First-principles data

| crystal | system | method | remark | result |
|---|---|---|---|---|
| reaction Ru(EtCp)2* → Ru(cyclo[C(CHCH3)CHCHCHCH])(EtCp)* + H* on Ru(0001) precovered with 3.8 NH per nm² | slab cell with a surface area of 1.59 nm² | optB88-vdW//rev-vdW-DF2 | the same calculation in rev-vdW-DF2 missed its lab check on clean surfaces' barriers | Ea from the adsorbed reactant 0.77 eV; transition-state destabilisation relative to the clean surface, both energies referenced to the gas (positive = less stable) 0.66 eV |
| surface reaction BH₃_ads → BH₂_ads + H_ads on Mo(110) with 1.7 × 10¹⁴ cm⁻² of preadsorbed (CH₃)₃CN | slab cell with a surface area of 1.75 nm² | r2SCAN+rVV10//rev-vdW-DF2 | the same calculation in rev-vdW-DF2 missed its lab check on clean surfaces' barriers | Ea from the adsorbed reactant 0.30 eV; Ea of the reverse step, with the products adsorbed apart as the reference 0.70 eV |